[r²SCAN] Al3Ir4Ti (I4/mmm): cell volume per atom = 13.9 Å3/atom
[r²SCAN] Al3W2Hf4C3 (C2/c): density of states at the Fermi level with spin-orbit coupling = 0.29 per eV per atom, binding energy per atom relative to free atoms (SOC included) = 6.68 eV atom⁻¹
[r²SCAN] Ti3Co2In (P4/mmm): plasma frequency = 2.36 eV, root-mean-square Fermi velocity = 2.53 ×10⁵ m/s, ρ0 × λ = 24.2 ×10⁻¹⁶ Ω m², plasma frequency along the direction where it is lowest = 1.26 eV, maximum plasma frequency = 2.75 eV, product of resistivity and electron mean free path along the most favourable axis = 18.6 ×10⁻¹⁶ Ω m²
[r2SCAN+U] ZnIn2CrO6 (P1): chromium 3d occupation number per atom = 3.9, Cr 3d-band center vs. VBM (occupied states) = -2.91 eV, oxygen 2p occupation number per atom = 5.0, O 2p-band center vs. VBM (occupied states) = -2.83 eV
[r²SCAN] Sc3Au2Zn7 (R-3m): scandium 3d occupation number per atom = 2.1, barycentre of the filled part of the Sc 3d band referenced to the Fermi energy = -1.63 eV, gold 5d occupation number per atom = 9.7, barycentre of the filled part of the Au 5d band referenced to the Fermi energy = -5.11 eV, zinc 3d occupation number per atom = 10, barycentre of the filled part of the Zn 3d band referenced to the Fermi energy = -7.57 eV
[r2SCAN+rVV10] C4N4S4Cl2PF6 (C2/c): spin splitting between the valence band edges = 1.01 eV, E_CBM(opposite spin) − E_CBM = 1.14 eV
[r2SCAN+rVV10] C13H9ClN4OS (P-1): energy spacing of the two uppermost valence bands = 0.22 eV
[r²SCAN] RbRhSeS (R3m): in-plane (ab) electron effective mass = 0.34 m0, conduction-band effective mass along c = 0.66 m0
[HSE06] Ni7UO16B4 (Pnnm): computed direct gap Eg^dir = 2.32 eV, computed band gap including spin-orbit coupling = 2.18 eV
[r²SCAN] InYGe (Cmcm): average volume of yttrium atoms by Bader partitioning = 16.9 Å3, average volume of indium atoms by Bader partitioning = 24.3 Å3, average volume of germanium atoms by Bader partitioning = 27.8 Å3
[r²SCAN] GaNi9Sr2 (Cmmm): strontium 4d density of states at the Fermi energy per eV per strontium atom = 0.18, nickel 3d density of states at the Fermi energy per eV per nickel atom = 0.82, gallium 4s density of states at the Fermi energy per eV per gallium atom = 0.048, gallium 4p density of states at the Fermi energy per eV per gallium atom = 0.28
[r²SCAN] GeNbS2 (P63/mmc): NN Nb–S separation = 2.46 angstrom, NN Ge–S separation = 2.62 angstrom